First-principles data

* hydroxylated α-Al$_{2}$O$_{3}$(0001) surface with 15.3 bridging OH groups per nm², Si atom (in C8H11O2Si; bonded to 2 O and C, and to O of the surface) of the adsorbed product of the step O-H* + SiPh(OMe)3 → O-SiPh(OMe)2* + MeOH, coverage 0.73 × 10¹⁴ cm⁻²: r2SCAN on r2SCAN+rVV10 geometries (remark: the product may have lower forms) Bader charge on Si in the ground state 3.11 e, Q$_{Bader}$ of Si (final state, incl. core-hole charge) 2.99 e, Bader electrons gained by the adsorbate upon core-hole creation (overestimates the charge transfer) 0.27